Within scalar-relativistic r2SCAN, a single gas-phase pair of neutral Ni and Cu atoms (lowest-energy spin-unrestricted solution found) is found to have an expectation value of S² (2 Å apart) of 0.81.

Within r2SCAN+rVV10, the reaction N-H* + Mo(NtBu)2(NMe2)2 → N-Mo(NtBu)2(NMe2)* + HNMe2 (Mo(NtBu)2(NMe2)2 = bis(tert-butylimido)bis(dimethylamido)molybdenum) at a full inhibitor layer of acetylacetone (enol) (bound by Hacac + NH2* → C5H7O2* + NH3; 3.4 per nm²) on amorphous Si3N4 surface with 4.3 NH2 nm⁻² and 4.3 NH nm⁻² (1.16 nm² periodic slab model) (remark: not checked against measurements; from a constrained structure, not a true saddle; its edge-sharing tetrahedra may be unusually reactive; one patch of a glass that a learned potential made; the slab has a lower form) is found to have a transition-state energy (relative to the separated reactants) of 6.43 eV and a shift of the transition-state energy by the inhibitor (inhibited less uninhibited surface, each at its best site) of 6.85 eV.

Within rev-vdW-DF2, BO* dissociation to B* and O* on the W(110) surface (remark: this method missed its lab check) is found to have an activation barrier from the adsorbed reactant of 1.03 eV.

a single Cu adatom on the Co(0001) surface whose outermost layer is one-quarter Ru was studied in transition-state theory on RPBE (remark: not checked against measurements; the added element's arrangement is assumed), where its rate per path of hopping in the easiest direction (25 °C) equals 9.4e+09 s⁻¹ and its rate per path of hopping in the easiest direction (100 °C) equals 2.6e+10 s⁻¹.

Within BEEF-vdW on rescaled rev-vdW-DF2 geometries, As_Cu in Cu(110) (site depth 1.2 Å) (As moves off-site on relaxation) (remark: the same calculation in rev-vdW-DF2 missed its lab check on pure metals) is found to have a substitution energy (As taken from gaseous AsH3 minus 3/2 H2, Cu returned to solid Cu) of -0.92 eV and a segregation energy (from the like site 3.7 Å deep, negative if this site is favored) of -0.52 eV.

Ag_Ga in GaInO4Zn (P2/m) (cations ordered, energetically most favourable configuration at each charge) was studied in HSEsol (remark: the supercell may bias an open shell's anisotropy; not checked against measurements), where its lowest principal value of the elastic dipole (positive if it expands the crystal) (charge -1, Fermi level at the valence band top) equals 5.3 eV, its middle principal value of the elastic dipole (positive if it expands the crystal) (charge -1, Fermi level at the valence band top) equals 11.1 eV and its highest principal value of the elastic dipole (positive if it expands the crystal) (charge -1, Fermi level at the valence band top) equals 15.1 eV.

Si_i in AlSb was studied in r2SCAN+rVV10 (remark: the spin is unsure; a lower state may be missing), where its unpaired electrons (charge +2) equals 0.0, its unpaired electrons (charge +1) equals 1, its unpaired electrons (charge 0) equals 0.0, its unpaired electrons (charge -2) equals 0.0 and its local moment on the Si atom (charge +1, in its PAW sphere) equals 0.15 μB.

the gas-phase dissociative electron attachment e⁻ + MoO2(NEtMe) → MoO(NEtMe)⁻ + O was studied in B2GP-PLYP-D3(BJ)//ωB97X-D3(BJ) (remark: not checked against measurements; spin-contaminated), where its thermochemical threshold energy at 0 K equals 6.14 eV.